Calculations on the (100) face of Zr2Zn3 [Fdd2] (4.6 Å thick film) with PBEsol yield a γ_surf of 1.7 J m-2.

With PBEsol+DMFT, we obtain for Pt8Ni [I4/mmm] a largest lasting magnetic moment of any d shell in the paramagnetic regime of 0.566 μB, a largest instantaneous d-shell magnetic moment of 1.064 μB and a mass enhancement factor of 1.304.

Calculations on Br substituting for B in CuBC4N4 [P-43m] (1 in 4) with PBEsol yield a cell spin magnetic moment of 2 μB and a maximum local spin moment of 0.765 μB.

Calculations on CrCdO6I [P312] with r²SCAN (remark: not the ground state) yield a net spin moment of 0.3 Bohr magnetons per atom.

Calculations on YPd2Zn4 [P42/mnm] with PET-OMat-S (machine-learned potential) yield a formation energy of -0.5 eV per atom.

Calculations on the In_{Ga} defect (site 4 of 5) in Ga5Al3Te3Se5 [P3m1] (1 in every 15 substituted) with LDA yield a theoretical largest energy gap near the Fermi level of 0.480 eV and a theoretical E_LUMO − E_HOMO of 0.480 eV.

Calculations on the neutral Si_{Mg} defect in Mg3RhAl3Si2 [P31m] (54-atom supercell) with PBEsol yield a density of states N(E) averaged over approximately EF ± 0.4 eV of 0.321 states/eV per atom.

With PET-OMat-S (machine-learned potential), we obtain for SrMgAu2Ga2 [P-3m1] a softest optical mode frequency at q = 0 (negative if unstable) of 50.74 cm⁻¹.

Calculations on Al5GaP4As2 [Cm] with r²SCAN yield a formation energy of -0.7 eV per atom.

Calculations on Ca2SnBiO6 [R3] with HSE06 yield a density of states N(E) averaged over approximately EF ± 0.4 eV of 0.179 states/eV per atom.

Calculations on the (010) face of La2I5 [P21/m] (8.6 Å thick film) with PBEsol yield a γ_surf of 0.3 J m-2.

With r²SCAN+D3(BJ)-ATM, we obtain for a sheet of TiMoSe4 [Cm] (4 layers) a workfunction of 5.8 eV.

With HSE06, we obtain for ordered ZnS0.5Se0.5 [Pmn21] a theoretical band-gap energy of 2.6 eV.

With HSE06, we obtain for the (100) face of FeCo4Ge [C2/m] (14.9 Å thick film) a theoretical band-gap energy of 0.0 eV.

Calculations on Hf substituting for Sc (6-fold site) in Sc2CoSiGe [C2/m] (1 in 12) with PBEsol yield a density of states N(E) averaged over approximately EF ± 0.4 eV of 0.647 states/eV per atom.

With r²SCAN, we obtain for Mg3Y4Ru2 [P2/m] a lattice parameter a of 7.376 Å, a unit cell dimension b of 3.982 Å and a c-axis length of 8.166 Å.

Calculations on a neutral H interstitial in Sr2Au6AgZn [C2/m] (30-atom cell) with r²SCAN+rVV10+SOC yield a density of states N(E) averaged over approximately EF ± 0.4 eV of 0.327 states/eV per atom.

Calculations on Zr2Nb2CN [P4mm] with r²SCAN yield a density of states N(E) averaged over approximately EF ± 0.4 eV of 0.640 states/eV per atom.

Calculations on the Co_{Rh} defect in Y4Rh [I-42d] (1 in every 6 substituted) with PBEsol yield a lattice parameter a of 8.435 Å, a c-axis length of 7.957 Å, a mean dopant–neighbour distance over the 4 closest atoms of 2.559 Å and a ΔV_atom/V_atom of -0.734 %.

With r²SCAN, we obtain for the (10-11) face of MgPd6Ga8 [R-3] (11.8 Å thick film) a mean nearest-neighbor separation of 2.504 Å, an extent of the slab's atomic coordinates along the surface normal of 10.63 Å and a shortest interatomic distance of 2.481 Å.

With PET-OMat-S (machine-learned potential), we obtain for the (010) face of CoCu2Al [C2/m] (5.4 Å thick film) a γ_surf of 1.9 J m-2.

Calculations on the (001) face of Sc6Ru5Co [Immm] (13.4 Å thick film) with vdW-DF-cx yield a density of states N(E) averaged over approximately EF ± 0.2 eV of 0.736 states/eV per atom.

With v2-sregTM, we obtain for FePb [P6/mmm] a density of states N(E) averaged over approximately EF ± 0.4 eV of 0.636 states/eV per atom, a spin polarization near the Fermi level of -17.65 % and a maximum local spin moment of 2.420 μB.

With EAM (force field), we obtain for PdCuAgAu5 [C2/c] a Hill-averaged shear modulus GH of 35.28 GPa, an isotropic Young's modulus in the Voigt–Reuss–Hill (VRH) scheme of 98.65 GPa, an ω_max(Γ) of the simulation cell of 179.7 cm⁻¹, an alloy formation enthalpy from the I4/mmm parent compounds PdCuAu6 and PdCuAg6 of -0.711 meV per atom, a VRH Poisson's ratio of 0.398 and a longitudinal wave speed cL in a polycrystal of 3.571 km/s.